Relaxed structures from a DFT study of atomic H adsorbed on Al/Co-terminated CoAl(110) precovered with 14.3 O per nm²

They can include metastable forms and reference structures, such as a clean host or a free molecule. Learned potentials proposed many of the starting structures, and made any amorphous part.

A slab (Al32Co32HO13), relaxed in rev-vdW-DF2 with the first 32 atoms held:
78
Lattice="9.8332 0 0 -3.2777 9.2708 0 0 0 22.5" pbc="T T F"
Al 0 0 6
Co 2.458 0 6
Al 4.917 0 6
Co 7.375 0 6
Co -0.819 2.318 6
Al 1.639 2.318 6
Co 4.097 2.318 6
Al 6.555 2.318 6
Al -1.639 4.635 6
Co 0.819 4.635 6
Al 3.278 4.635 6
Co 5.736 4.635 6
Co -2.458 6.953 6
Al 0 6.953 6
Co 2.458 6.953 6
Al 4.917 6.953 6
Co 0.819 1.159 8.007
Al 3.278 1.159 8.007
Co 5.736 1.159 8.007
Al 8.194 1.159 8.007
Al 0 3.477 8.007
Co 2.458 3.477 8.007
Al 4.917 3.477 8.007
Co 7.375 3.477 8.007
Co -0.819 5.794 8.007
Al 1.639 5.794 8.007
Co 4.097 5.794 8.007
Al 6.555 5.794 8.007
Al -1.639 8.112 8.007
Co 0.819 8.112 8.007
Al 3.278 8.112 8.007
Co 5.736 8.112 8.007
Al -1.647 4.683 9.885
Al 1.607 9.246 9.881
Al 0.001 0.015 10.017
Al 1.627 2.323 9.996
Al 6.555 2.318 10.021
Co 8.987 2.301 9.996
Co 0.816 4.643 9.959
Al 3.295 4.593 9.954
Al -0.029 6.981 9.962
Co 2.446 6.95 10.033
Co 2.433 0.029 10.123
Co 7.387 0.02 10.065
Co 4.1 2.304 10.082
Co 5.74 4.624 10.11
Co -2.458 6.969 10.143
Al 4.915 6.951 10.058
H 2.516 5.916 11.263
Co 5.647 0.798 11.823
Co 7.816 3.542 11.798
Co 2.273 3.61 11.839
Co -0.611 5.597 11.811
Co 0.687 1.314 11.875
Co 3.976 5.704 11.891
Co 1.003 8.095 11.899
Co 5.751 8.153 11.885
Al 8.038 1.203 12.438
Al 5.066 3.339 12.38
Al 3.181 1.188 12.545
Al 3.39 7.914 12.528
O 0.885 4.615 12.597
Al 6.704 5.722 12.594
Al -1.536 8.044 12.622
O 6.542 2.309 12.739
O 4.551 0.175 13.148
O 3.518 2.82 13.092
O 5.227 4.936 13.116
O -0.074 7.049 13.127
O 1.763 0.431 13.242
O -0.561 2.282 13.163
O 8.07 4.738 13.282
O 6.84 7.325 13.273
O 4.571 8.96 13.304
O 2.79 6.613 13.541
Al -0.265 3.87 13.875
Al 1.227 5.944 13.887
O 0.52 4.862 15.054

A slab (Al32Co32HO13, net moment 0.9 μB), relaxed in rev-vdW-DF2 with the first 32 atoms held:
78
Lattice="9.8332 0 0 -3.2777 9.2708 0 0 0 22.5" pbc="T T F"
Al 0 0 6
Co 2.458 0 6
Al 4.917 0 6
Co 7.375 0 6
Co -0.819 2.318 6
Al 1.639 2.318 6
Co 4.097 2.318 6
Al 6.555 2.318 6
Al -1.639 4.635 6
Co 0.819 4.635 6
Al 3.278 4.635 6
Co 5.736 4.635 6
Co -2.458 6.953 6
Al 0 6.953 6
Co 2.458 6.953 6
Al 4.917 6.953 6
Co 0.819 1.159 8.007
Al 3.278 1.159 8.007
Co 5.736 1.159 8.007
Al 8.194 1.159 8.007
Al 0 3.477 8.007
Co 2.458 3.477 8.007
Al 4.917 3.477 8.007
Co 7.375 3.477 8.007
Co -0.819 5.794 8.007
Al 1.639 5.794 8.007
Co 4.097 5.794 8.007
Al 6.555 5.794 8.007
Al -1.639 8.112 8.007
Co 0.819 8.112 8.007
Al 3.278 8.112 8.007
Co 5.736 8.112 8.007
Al -1.634 4.696 9.886
Al 1.579 9.252 9.891
Co 7.392 0.029 10.03
Al 1.636 2.326 9.963
Al 6.548 2.312 10.014
Co 8.999 2.286 10.042
Co 0.83 4.631 9.983
Al 3.287 4.627 10.033
Co 2.465 6.938 10.015
Al -0.024 6.977 9.981
Al 4.922 6.955 9.955
Co 2.428 0.025 10.128
Al 9.829 0.001 10.088
Co 4.095 2.32 10.085
Co 5.748 4.626 10.078
Co 7.365 6.964 10.153
H 2.517 6.889 11.747
Co 5.789 0.715 11.793
Co 7.829 3.531 11.765
Co -0.507 5.552 11.86
Co 3.963 6.044 11.925
Co 1.169 7.921 11.873
Co 5.498 8.071 11.939
Co 0.754 1.44 11.965
Co 2.16 3.564 11.964
Al 5.074 3.34 12.305
Al -1.506 8.002 12.516
Al 3.413 1.03 12.585
Al 8.083 1.221 12.574
Al 6.708 5.71 12.553
O 6.552 2.304 12.729
O 0.92 4.631 12.923
O 3.576 2.724 13.049
O 5.145 4.994 12.989
O 1.883 0.383 13.157
O -0.098 7.027 13.162
O 6.818 7.349 13.183
O 8.004 4.696 13.288
O 4.771 0.091 13.368
O -0.528 2.18 13.436
O 4.329 8.972 13.379
Al 2.816 8.216 13.774
Al -0.397 3.834 14.019
Al 0.961 5.973 14.298
O 2.381 6.862 14.684
O 0.119 4.843 15.312

A slab (Al32Co32O13, net moment 4.9 μB), relaxed in rev-vdW-DF2 with the first 32 atoms held:
77
Lattice="9.8332 0 0 -3.2777 9.2708 0 0 0 22.5" pbc="T T F"
Al 0 0 6
Co 2.458 0 6
Al 4.917 0 6
Co 7.375 0 6
Co -0.819 2.318 6
Al 1.639 2.318 6
Co 4.097 2.318 6
Al 6.555 2.318 6
Al -1.639 4.635 6
Co 0.819 4.635 6
Al 3.278 4.635 6
Co 5.736 4.635 6
Co -2.458 6.953 6
Al 0 6.953 6
Co 2.458 6.953 6
Al 4.917 6.953 6
Co 0.819 1.159 8.007
Al 3.278 1.159 8.007
Co 5.736 1.159 8.007
Al 8.194 1.159 8.007
Al 0 3.477 8.007
Co 2.458 3.477 8.007
Al 4.917 3.477 8.007
Co 7.375 3.477 8.007
Co -0.819 5.794 8.007
Al 1.639 5.794 8.007
Co 4.097 5.794 8.007
Al 6.555 5.794 8.007
Al -1.639 8.112 8.007
Co 0.819 8.112 8.007
Al 3.278 8.112 8.007
Co 5.736 8.112 8.007
Al 3.286 4.629 9.935
Al -1.651 4.684 9.884
Al 1.615 9.243 9.891
Al 0.009 0.007 10.01
Al 1.637 2.325 9.991
Al 6.558 2.304 10.027
Co 8.994 2.292 10.022
Co 0.829 4.633 9.966
Co 2.48 6.945 10.034
Al -0.002 6.983 9.962
Co 2.442 0.033 10.121
Co 7.397 0.008 10.063
Co 4.102 2.31 10.088
Co 5.737 4.604 10.12
Al 4.924 6.927 10.064
Co -2.44 6.968 10.146
Co 7.839 3.535 11.798
Co -0.572 5.595 11.792
Co 5.667 0.781 11.856
Co 0.682 1.34 11.891
Co 2.305 3.678 11.858
Co 3.975 5.634 11.9
Co 1.032 8.041 11.908
Co 5.778 8.141 11.88
Al 5.097 3.313 12.402
Al 3.417 7.883 12.378
Al 3.22 1.146 12.543
Al 8.064 1.207 12.521
O 0.86 4.595 12.616
Al -1.526 8.012 12.598
Al 6.716 5.679 12.67
O 6.562 2.28 12.775
O 3.523 2.793 13.075
O 4.569 0.154 13.185
O 1.771 0.408 13.196
O 5.23 4.899 13.166
O -0.082 7.04 13.155
O -0.522 2.236 13.283
O 8.063 4.692 13.339
O 6.848 7.309 13.273
O 4.545 8.913 13.269
O 2.763 6.579 13.377
Al -0.268 3.859 13.926
Al 1.224 5.935 13.876
O 0.554 4.866 15.074
